DFT results

r²SCAN+rVV10 gives the reaction O-H* + VCp2 → O-V(C5H5)* + CpH (first ligand exchange) on α-cristobalite SiO2(101) with single silanols (one OH per surface Si) at 4.9 per nm² (1.63 nm² cell) (remark: a second program differs on some of this step's energies) a length of the new V-O bond in the product of 1.87 Å.
PBE0-D3(BJ)//ωB97X-D3(BJ) gives gaseous Zr(OMe)3(OSiMe3) (name: trimethoxo(trimethylsiloxo)zirconium) (remark: not checked against measurements; the ion is at best metastable) an adiabatic electron affinity of -0.35 eV and an anion vertical detachment energy of 1.00 eV.
r2SCAN predicts that an O atom (bonded to 1 In, 1 Ga and 1 Zn; 3.24 Å from the defect) at an O vacancy holding one H (charge -1; as H on metal; the missing O was bonded to 3 In and 1 Zn; nearest metals In at 1.7 Å, Zn at 1.7 Å, In at 2.1 Å, In at 2.5 Å and Ga at 3.6 Å) in amorphous InGaZnO4 (remark: not checked against measurements; a learned potential made the glass; it may ionize in a larger cell; metals trap two of the electrons, and in HSE06 such forms are almost never as stable as charge +1; without the cell's charged background, about 0.2 eV higher per unit of positive charge; with the core hole its sign may differ) has an initial-state O 1s binding-energy shift (relative to its element's mean in the defect-free film) of -0.01 eV and an initial-state O 1s binding-energy shift (relative to the same atom without the defect) of -0.01 eV.
RPBE ΔSCF on r²SCAN+rVV10 geometries gives a surface Cu atom (bonded to 9 Cu, and to Al of the adsorbate; 0.1 Å above the adsorbate-free surface's top heavy atom) beside the adsorbed product of the step AlMe2(OiPr) → AlMe(OiPr)* + Me* on bare Cu(111) surface (coverage 1.14 per nm²) (remark: its lab check passed, but had no case like this; the product may have lower forms) a core-level Cu 2p3/2 binding energy (from the Fermi level, calibrated to one measured line) of 932.58 eV and a core-level Cu 2p3/2 binding-energy shift (relative to the substrate's own line) of -0.23 eV.
transition-state theory on HSE06-D3(BJ)//r²SCAN+rVV10 gives the reaction O-H* + InMe3 → O-InMe2* + CH4 (first ligand exchange) on amorphous HfO2 with 6.7 OH per nm² (1.19 nm² cell) (remark: r2SCAN+rVV10 missed its lab check on barriers; one patch of a glass that a learned potential made) a log10 of the rate constant of crossing the barrier in s⁻¹ (from the adsorbed state, 100 °C) of 7.3, a log10 of the rate constant of crossing the barrier in s⁻¹ (from the adsorbed state, 200 °C) of 8.4, a log10 of the rate constant of crossing the barrier in s⁻¹ (from the adsorbed state, 300 °C) of 9.2 and a log10 of the rate constant of crossing the barrier in s⁻¹ (from the adsorbed state, 400 °C) of 9.7.
harmonic transition-state theory on optB88-vdW//rev-vdW-DF2 gives the reaction Ru(C6H6)(tmm)* + O* → Ru(cyclo[CCHCHCHCHCH])(tmm)* + OH* on Ru(0001) precovered with 10.1 O per nm² (1.59 nm² cell, tmm: trimethylenemethane) (remark: the same calculation in rev-vdW-DF2 missed its lab check on clean surfaces' barriers; only an estimate, as no saddle converged; may be too fast, as any rise to the separated fragments isn't counted) a log10 of the forward rate constant in s⁻¹ (200 °C, per site at unit coverages) of 1.0, a log10 of the forward rate constant in s⁻¹ (300 °C, per site at unit coverages) of 3.1 and a log10 of the forward rate constant in s⁻¹ (400 °C, per site at unit coverages) of 4.6.
r²SCAN ΔSCF on r²SCAN+rVV10 geometries predicts that a Cl atom (bonded to La of the surface; accepting 4 H bonds from O; one of 2 alike) of reacted SiH2Cl2 (split into SiH2 (on O) and 2 × Cl (on La)) on hydroxylated hexagonal La2O3(0001), with 10.0 OH per nm² (coverage 0.83 per nm²) (remark: not checked against measurements; one of several forms of this termination; the surface is metastable, as it has a lower form; other products may be lower) has an initial-state part of the Cl 2p3/2 shift (relative to Cl bonded to Si in gaseous SiH2Cl2) of -3.08 eV.
PBEsol (partly with r²SCAN force constants) + T-matrix and Boltzmann transport gives a vanadium substitutional on C in beta-SiC (charge +1, 2 unpaired electrons, V relaxed off the site, like an interstitial beside a vacancy, no free-carrier scattering) (remark: the same calculation in r2SCAN missed its lab check on dopants that give free carriers; the defect's scattering is probably a little low; leaves out scattering by the defect's spin or reorientation; may not be converged in the phonon mesh; sensitive to a small gap between the defect's levels) a lattice thermal conductivity at 300 K (1e17 defects/cm³) of 480 W/(m K), a lattice thermal conductivity at 300 K (1e18 defects/cm³) of 459 W/(m K), a lattice thermal conductivity at 300 K (1e19 defects/cm³) of 340 W/(m K) and a lattice thermal conductivity at 300 K (1e20 defects/cm³) of 145 W/(m K).
HSE06 gives V_O defect in the interface region of a-ZrO2 on a-Al2O3 (0.6 Å into the amorphous ZrO2 from interface 1, at a site bonded to 3 Zr, Fermi level at the VBM of amorphous ZrO2, against O2 molecules) (remark: one site in one model; not checked against measurements) a formation energy (charge 0) of 5.70 eV.
r2SCAN predicts that a N substitutional on O adjacent to a Si substitutional on Zr in monoclinic ZrO2 (charge -1, at a 4-fold site of O, C1 symmetry, local vibrational mode: the highest of 3, mainly a stretch of O-Si) has a share of the mode's kinetic energy (on an O 1.65 Å from the defect's Si) of 0.59 and a share of the mode's kinetic energy (on the defect's Si) of 0.28.
r²SCAN on r²SCAN+rVV10 geometries predicts that a surface S atom (bonded to Zn, and to W of the adsorbate; accepting 2 H bonds from S; 0.2 Å below the adsorbate-free surface's top heavy atom) beside the adsorbed product of the step S-H* + WF6 → S-WF5* + HF on zinc-blende ZnS(110) with one H2S per outermost Zn, two thirds intact and one third as SH + H (coverage 0.82 per nm²) (remark: the surface is metastable, as it has a lower form; the product may have lower forms) has a Bader charge of S (ground state) of -0.79 e.
r²SCAN+rVV10 gives the etch step I(g) → I (on its neighbour Ge), with the surface's Ge-Ge parted (the first reaction of I• near the Ge-Ge back bond of (*Ge)GeI3; once the site has reacted with 2 HI) on Ge(111) terminated with one H per outermost Ge atom (1.25 nm² cell) (remark: without the halogen atom's spin-orbit coupling) a zero-point correction to the adsorption energy before reaction of 0 eV.
RPBE ΔSCF on r²SCAN+rVV10 geometries predicts that a Ni atom (bonded to 3 C, and to 4 Mo of the surface) of intact adsorbed NiCp2 on bare Mo(110) surface (coverage 0.89 per nm²) (remark: not checked against measurements; partly dissociated, with a bond stretched by over 18%; at best metastable, as a reacted form is lower; less sure for a transition metal in a compound) has a core-level Ni 2p3/2 binding-energy shift (relative to Ni bonded to 4 C in gaseous Ni(CO)4, after adding the adsorbate-free surface's work function) of -4.44 eV.
DD-PBE0 on HSE06 geometries predicts that an Y substitutional on Al adjacent to interstitial H in alpha-Al2O3 (charge 0, spin 1/2, about C1 symmetry, nucleus: Al with 6 O at 1.87 to 1.97 Å and 1 H at 1.91 Å, 1.91 Å from the atom with the most spin) (remark: this charge is never the stable one) has a net spin on the atom (in its Voronoi cell) of 0.003 electrons.
HSE06 predicts that the H-decorated V_Ga near the As-terminated interface of Al2O3 on In0.5Ga0.5As(001) (5.4 Å into the In0.5Ga0.5As from interface 1, the upper As-terminated (001) face of In0.5Ga0.5As against Al2O3) (remark: one site in one model; not checked against measurements) has a binding energy (positive if bound) relative to a free H atom (charge -1 before and after) of 2.69 eV and a binding energy (positive if bound) relative to a free H atom (charge -2 before and after) of 3.05 eV.
optB86b-vdW predicts that a bilayer of GaSe-type In2SSe (S-In-In-Se from the bottom) on GaSe-type In2SSe (Se-In-In-S from the bottom) in AbbA AbbA stacking (sites lettered from the bottom, anions in capitals) (remark: not checked against measurements; sensitive to the choice of valence shells) has an energy relative to AbbA BccB stacking of 100.06 meV per unit cell and an interlayer spacing between the facing atomic planes of 3.686 Å.
r²SCAN-D4//ωB97X-D3(BJ) predicts that e⁻ + TaCl4(N,N'-dimethylacetamidinate) → TaCl4⁺ + N,N'-dimethylacetamidinate + 2 e⁻ in the gas phase (Me-amd: N,N'-dimethylacetamidinato) (remark: not checked against measurements) has a thermochemical threshold energy at 0 K of 10.96 eV.
r²SCAN+rVV10 gives the removal of one surface atom as Ti(g) on rearranged form of bare C54-TiSi2(001), after adsorbing 23.0 F per nm² (1.57 nm² cell) (remark: not checked against measurements; a rebuilt layer, which a real surface needn't reach; an upper bound; r2SCAN+rVV10's magnetism here may be an artefact) a removal energy (at the easiest site found, with any ligands taken from the surface) of 6.88 eV.
RPBE + defect scattering theory predicts that interstitial C next to a vacancy of Al in Al3Ni in Pnma (vacancy on the 4c Al site) (remark: not checked against measurements) has a residual resistivity in the dilute limit (averaged over directions) of 31.3 μΩ cm per at.%.
PBEsol on r²SCAN+rVV10 geometries predicts that a wurtzite-type Ga0.67Sc0.33N(0001) capacitor with N-terminated VN(111) electrodes at zero bias (8 cation planes thick, ordered alloy with zigzag chains of the rarer cation, rock-salt VN strained to fit the film, abrupt single-domain model) (remark: the same calculation in r2SCAN+rVV10 missed its lab check; an electrode reconstructed; includes any change in the interface's bonding) has a change in the electron barrier on polarization switching (pointing away from the electrode minus toward it) of 0.33 eV.
r2SCAN gives one Cd interstitial in porous carbon-doped oxide (SiCOH) with a methyl-to-Si ratio of 2/3 (charge 0, mean over cells' lowest sites) (remark: not checked against measurements; the glass is a bond-switching model) a solution energy (against bulk Cd) of 0.96 eV and a solution energy (against a free Cd atom) of -0.11 eV.
HSE06 gives interstitial B in WO3 in P21/c (remark: a lower state may be missing; a less sure level; not converged with the cell's size; may be too deep; the host's gap is unsure; this method missed its lab check) a transition level below conduction band (+2/+1) of 0.25 eV.
r²SCAN molecular dynamics predicts that one impact of a neutral 8 eV He atom on pristine W(100) (incident along the normal, on a line that passes 1.29 Å from W at the top and 1.64 Å from W at the top, slab at 0 K, depths below the host's highest atom, negative above it) (remark: one trajectory, not a mean) has a kinetic energy of the slab (at 26.4 fs) of 0.41 eV, a kinetic energy of the slab (at 31 fs) of 0.48 eV, a kinetic energy of the slab (at 35.5 fs) of 0.54 eV, a kinetic energy of the slab (at 39.9 fs) of 0.60 eV, a kinetic energy of the slab (at 43.6 fs) of 0.57 eV and a kinetic energy of the slab (at 50.6 fs) of 0.49 eV.
r²SCAN+rVV10 predicts that Ruddlesden-Popper Sr5Ti4O13 ((001) film clamped to the lattice of LaNiO3, space group Ccce) (remark: not checked against measurements) has a mean bond length of Sr of 2.673 Å, a shortest bond of Sr of 2.497 Å, an effective coordination number of Sr of 10.1, a largest displacement of Sr from its ideal site of 0.05 Å, a mean bond length of Ti of 1.935 Å and a shortest bond of Ti of 1.908 Å.
rev-vdW-DF2 gives an ordered monolayer of the alkyne C10H18 (Si-H* + R-C≡CH → Si-CH=CHR*, R = octyl) on (110)-oriented silicon passivated with one hydrogen atom on each topmost atom (remark: not checked against measurements; a small difference, which magnifies errors) a reaction energy per added molecule (on going from 3.19 to 4.79 per nm², negative if favourable) of -2.5 eV.
HSE06 on r²SCAN geometries predicts that GaSb (F-43m) with S on 6.25% of the Sb sites (1.1×10²¹ cm⁻³) (periodic array of neutral dopants, at the undoped r2SCAN+rVV10 lattice, no spin-orbit coupling) (remark: not checked against measurements) has a number of free electrons per dopant of 1 and a theoretical band gap of the undoped host of 0.838 eV.
r²SCAN-D4//ωB97X-D3(BJ) gives the product complex of the gas-phase protolysis Ni(CH2CHCH2)Cp + PH3 → Ni(PH2)Cp + CH3CHCH2 (singlet) (remark: not checked against measurements) an enthalpy at 298 K relative to the separated reactants of -63.6 kJ/mol.
HSE06 predicts that Ge on Ga's site next to interstitial F in wurtzite GaN in P63mc (charge +1, spin 1/2, about C1 symmetry, nucleus: N with 3 Ga at 1.89 to 1.95 Å and 1 F at 2.15 Å, with the most spin) (remark: this charge is never the stable one) has a principal ¹⁴N hyperfine value (smallest in size) of -6.98 MHz, a principal ¹⁴N hyperfine value (middle in size) of -7.14 MHz, a principal ¹⁴N hyperfine value (largest in size) of 110 MHz and a core-polarization part of the isotropic ¹⁴N hyperfine coupling of -40.0 MHz.
r²SCAN on HSE06 geometries gives a N substitutional on O adjacent to a Zn substitutional on In in bixbyite In2O3 (charge +1, spin 1/2, on the In site with 6 O at a mean 2.19 Å, about C1 symmetry) a net spin on all the In atoms of 0.00 electrons, a net spin on all the N atoms of 0.66 electrons, a net spin on all the O atoms of 0.32 electrons and a net spin on all the Zn atoms of 0.02 electrons.
HSE06 on r²SCAN geometries gives an H atom (neighbours In at 1.84 Å (which has 5 O), Zn at 1.87 Å (4 O); nearest O at 2.45 and 2.80 Å) at an O vacancy holding one H (charge +1; as H on metal; the missing O was bonded to 3 In and 2 Zn; nearest metals Zn at 1.9 Å, In at 2.1 Å, In at 2.5 Å, In at 2.7 Å and Zn at 2.7 Å) in amorphous In-Zn-O with In:Zn = 1:2 (remark: such values missed their lab check, which had only other elements; a learned potential made the glass) a quadrupole coupling C_Q of ²H of 0.047 MHz and a field-gradient asymmetry η of 0.48.
LAK on r²SCAN geometries gives an O atom (bonded to 2 In and 1 Ga; to 1 In and 2 Ga without the defect; 3.38 Å from the defect) at an O vacancy (charge +2; the missing O was bonded to 2 Ga; nearest metals Ga at 2.7 Å, Ga at 2.7 Å, Ga at 2.9 Å, Ga at 2.9 Å and Ga at 3.4 Å) in amorphous In-Ga-O with In:Ga = 1:5 (remark: such values missed their lab check; a learned potential made the glass; includes a lasting rearrangement of the glass; the sign means little, as η is near 1) a quadrupole coupling C_Q of ¹⁷O of 3.57 MHz.
PBE0-D3(BJ)//ωB97X-D3(BJ) predicts that gaseous MnCp(CO)2(PH3) (name: dicarbonyl(cyclopentadienyl)(phosphine)manganese) (remark: not checked against measurements) has an anion vertical detachment energy (the anion is in loosely held pieces) of 1.72 eV.